Simulation summary

hexagonal AlPd₂Y [#194], at the r2SCAN equilibrium geometry
functional: LAK
ballistic conductance per area (across the (0001) plane): 0.517 ×10¹⁵ S/m²
ballistic conductance per area (across the (10-10) plane): 0.714 ×10¹⁵ S/m²
ballistic conductance per area (across the (11-20) plane): 0.691 ×10¹⁵ S/m²
ballistic conductance per area (across the (10-11) plane): 0.700 ×10¹⁵ S/m²